Simulation summary

Crystal & Space group & Case & Functional & Remark & Result \\
\hline
germanium-silicon bond oxidation by an aqueous etchant of H$_{2}$O$_{2}$ plus HCl in the Ge(SiH$_{3}$)$_{2}$(OH)-SiH$_{3}$ cluster used to model SiGe & - & 3 explicit H2O added, c(etchant) = 1 mol/L, etchant parts already associated, alternative path other than the lowest, multistep oxidation & r2SCAN-D4/SMD//B3LYP-D4 & this method missed its lab check; ωB97M-V's barriers for Ge and SiGe are far above those from measured etch rates & Gibbs energy barrier at 25 °C (largest rise from the reactants or any minimum reached first) 64.7 kJ/mol \\
a-In–Ga–Zn–O with cation ratio In:Ga:Zn = 3:1:2 & - & O atom (bonded to 1 Ga and 3 Zn; 3.87 Å from the defect) at an O vacancy (charge +2; the missing O was bonded to 3 In; nearest metals In at 2.5 Å, In at 2.6 Å, In at 3.0 Å, Zn at 3.2 Å and Zn at 3.4 Å) & DFT-r2SCAN & such values missed their lab check; a learned potential made the glass; the sign means little, as η is near 1 & quadrupole coupling C_Q of ¹⁷O -2.94 MHz; field-gradient asymmetry η 0.98 \\
Sn3 adsorbed on single-layer 1T-PtSe$_{2}$ & - & non-reacted adsorption configuration & r2SCAN+rVV10 & this method missed its lab check & energy of the heaped or upright form less the flat-lying form 0.40 eV \\
ordered Ga$_{0.75}$Al$_{0.25}$P & P$\bar{4}$3m, no. 215 & Ti-for-Al substitution, chemically ordered alloy & DFT-HSE06 & this method missed its lab check & highest stable charge 1 e; lowest stable charge -1 e \\
a-In–Ga–Zn–O with cation ratio In:Ga:Zn = 1:1:2 & - & Zn atom (bonded to 4 O and 1 H; to 4 O without the defect; 1.74 Å from the defect) at an O vacancy holding two H (charge +2; as one H on metal and a hydroxyl; the missing O was bonded to 1 In, 1 Ga and 2 Zn; nearest metals Zn at 2.0 Å, Zn at 2.0 Å, In at 2.2 Å, Ga at 2.4 Å and Zn at 3.4 Å) & DFT-r2SCAN & not checked against measurements; a learned potential made the glass; without the cell's charged background, about 0.2 eV higher per unit of positive charge; with the core hole its sign may differ & initial-state Zn 1s binding-energy shift (relative to its element's mean in the defect-free film) 1.26 eV; initial-state Zn 1s binding-energy shift (relative to the same atom without the defect) 1.07 eV \\
β-Si$_{3}$N$_{4}$ (0001) slab with 6.0 surface NH$_{2}$ and 6.0 surface NH per square nanometer & - & etch step (*N)SiF3 + HCl(g) + H2O(g) → *NH + H2O(g) + SiClF3(g) (HCl breaking the last Si-N back bond, with H2O as the proton's relay; once the site has reacted with 2 HF; the site also has a dative bond), 1.50 nm² surface cell & RPBE//r2SCAN+rVV10 & r2SCAN+rVV10 missed its lab check on barriers; a higher saddle may lie on the way; other bonds change too; the reference surface relaxed to a lower form; the saddle covers only a later part of the step & activation barrier (from the adsorbed state) 1.32 eV; transition-state energy (relative to the separated reactants) 0.67 eV; overall barrier (largest rise from any state to a later one, desorption included) 1.32 eV \\
hydroxylated (101) face of α-cristobalite SiO$_{2}$ with 4.9 OH nm⁻² present as single silanols & - & band of the skeletal bend at N bonded to two C and Hf (mixed with the Hf-N stretch of N bonded to two C and Hf; rock of CH3 bonded to N; one mode per cell) at the reacting site after the step O-H* + HfCp(NMe2)3 → O-Hf(NMe2)3* + CpH, cell area 1.6 nm² & DFT-PBEsol & not checked against measurements; the product may have lower forms & infrared intensity (per cell, field normal to the surface) 0.1 km/mol \\
the gas-phase silylation Ti(CH3)Cl3 + SiH2Cl2 → Ti(SiHCl2)Cl3 + CH4 & - & - & transition-state theory with Eckart tunneling on PBE0-D3(BJ)//ωB97X-D3(BJ) & not checked against measurements & log10 of the rate constant in cm³ molecule⁻¹ s⁻¹ (100 °C, high-pressure limit) -27.9; log10 of the rate constant in cm³ molecule⁻¹ s⁻¹ (200 °C, high-pressure limit) -25.3; log10 of the rate constant in cm³ molecule⁻¹ s⁻¹ (300 °C, high-pressure limit) -23.5; log10 of the rate constant in cm³ molecule⁻¹ s⁻¹ (400 °C, high-pressure limit) -22.3 \\